optPBE-vdW run on SnSbTe3 in P2_1/m, #11 finished: calculated band gap = 0.0 eV